Task: estimate the PBE+D3(BJ) result for a Pb atom occupying a Bi lattice site (Pb<sub>Bi</sub>) (site 1 of 2) in Bi<sub>3</sub>Se<sub>4</sub> in R-3m (1 in every 12 substituted).
Answer: substitution energy -0.79 eV

Q: What does DFT-PBEsol give for Mn substituting for Cu in CuAl2 in P-3m1 (1 in 9)?
A: The spin polarisation near the Fermi level is -21.50 %, the net spin moment of the cell is 2.442 μB and the largest spin moment on one atom is 2.435 μB.

Q: What does DFT (LDA) give for a sheet of tetradymite-type Sb2SeTe2 in R-3m (3 layers)?
A: The electron affinity is 4.49 eV.

Q: What does rev-vdW-DF2 give for the YScPb (100) surface in I4/mmm (thickness t = 4.5 Å) (remark: doubtful: it includes the strain energy of another functional's geometry)?
A: The surface energy is 1.21 J/m2.

Q: What does DFT-PBEsol give for the MgCdZn<sub>2</sub>O<sub>4</sub> (010) surface in Cm (thickness t = 8.3 Å)?
A: The mean distance to the nearest neighbour is 1.954 Å, the distance between the film's outermost nuclei is 7.018 Å and the shortest distance between two atoms is 1.873 Å.

Task: estimate the PET-OMat-S (machine-learned potential) result for InGa3O6 in R3.
Answer: volume 10.8 Å³/atom

Q: What does DFT-r2SCAN give for the (010) surface of HgZn5Te6 in Cm (6.5 Å film)?
A: The ionization energy is 5.39 eV.

Q: What does DFT-PBE give for trirutile Fe<sub>2</sub>TeO<sub>6</sub> (remark: not the ground state)?
A: The calculated band gap is 0.00 eV.

Task: estimate the DFT-PBE result for the (110) surface of rock-salt SrTe in Fm-3m (9.5 Å film).
Answer: mean distance to the nearest neighbour 3.246 Å, distance between the film's outermost nuclei 7.303 Å and shortest distance between two atoms 3.215 Å

Q: What does r²SCAN+D3(BJ) give for the (001) facet of stishovite (SiO<sub>2</sub>) in P4<sub>2</sub>/mnm (thickness t = 4.0 Å)?
A: The ionization energy is 7.25 eV.
As measured, SiO2 (amorphous) has an ionisation energy of 9.4 eV.

Task: estimate the DFT-PBE result for an Al atom occupying a Sn lattice site (Al<sub>Sn</sub>) in SnGeSi<sub>8</sub> in R3m (1 in every 4 substituted).
Answer: substitution energy -0.26 eV

Task: estimate the DFT-PBE result for the PtNiSi<sub>2</sub> (100) surface in Pmn2<sub>1</sub> (thickness t = 10.5 Å).
Answer: work function 4.84 eV

Q: What does rev-vdW-DF2 give for I substituting for Te (site 4 of 4) in Sc4GeTe7 in P-3m1 (1 in 21)?
A: The substitution energy is 0.49 eV.

Q: What does vdW-DF-C09 give for the GeSiO<sub>4</sub> (001) surface in P2/c (thickness t = 7.0 Å)?
A: The ionization energy is 7.17 eV.

Q: What does DFT (LDA) give for Ag<sub>9</sub>Ga<sub>2</sub>Sn in P-3m1 (remark: doubtful: it includes the strain energy of another functional's geometry)?
A: The energy of formation is 0.01 eV/atom.

Q: What does DFT-r2SCAN give for B3 ZnO?
A: The calculated widest gap near the Fermi level is 1.117 eV and the calculated gap between filled and empty levels is 1.117 eV.
In experiments on ZnO (F-43m), the band gap is 3.27 eV (zinc blende).

Task: estimate the GFN1-xTB (tight binding) result for In<sub>3</sub>AlN<sub>4</sub> in Pm.
Answer: volume 16.1 Å³/atom

Q: What does HSE06@PBE give for Ga<sub>4</sub>TeSe<sub>3</sub> in P3m1?
A: The calculated widest gap near the Fermi level is 1.168 eV and the calculated gap between filled and empty levels is 1.168 eV.

Q: What does DFT-PBEsol give for the FeNiB<sub>2</sub> (010) surface in Pmc2<sub>1</sub> (thickness t = 7.8 Å)?
A: The mean distance to the nearest neighbour is 1.906 Å, the distance between the film's outermost nuclei is 6.644 Å and the shortest distance between two atoms is 1.694 Å.

Q: What does DFT-PBE give for Ge<sub>3</sub>C in P-4m2?
A: The density of states within about 0.4 eV of the Fermi level is 0.138 states/eV per atom, the highest zone-centre vibration of the computed cell is 527.2 cm⁻¹ and the energy of mixing from Ge and C in the Fd-3m structure is 534.0 meV/atom.

Task: estimate the DFT-r2SCAN result for a Se atom occupying a P lattice site (Se<sub>P</sub>) (site 2 of 2) in In<sub>5</sub>NP<sub>2</sub>As<sub>2</sub> in R3m (with 25% selenium).
Answer: lattice constant a 4.134 Å, lattice constant c 51.31 Å, mean distance from the doped site to its 4 nearest neighbours 2.726 Å and change in volume per atom 2.649 %

Task: estimate the PBE+D3(BJ) result for a freestanding sheet of Mo<sub>2</sub>SSe<sub>2</sub>Te in P2<sub>1</sub>/m (2 layers thick).
Answer: cleavage energy 0.53 J/m2

Q: What does DFT-PBE give for ScAlN2 in P4/mmm?
A: The volume is 10.2 Å³/atom.

Task: estimate the DFT-PBE result for Sc2AlN3 in C2/m.
Answer: mean electron mass 0.33 m_e